Calculated properties

With HSE06 ΔSCF on r²SCAN geometries, we obtain for substitutional chlorine on the oxygen site paired with substitutional scandium on the zirconium site (Cl_O–Sc_Zr) in monoclinic O2Zr [P21/c, #14] (charge +2, on the O site with 3 Zr at 2.05 to 2.16 Å, atom: Sc with 6 O at 2.00 to 2.34 Å and 1 Cl at 2.45 Å, part of the defect) (remark: such values missed their lab check, which had only other elements) a Sc 2p binding energy minus that of scandium substituting for zirconium in charge state -1 of 0.61 eV.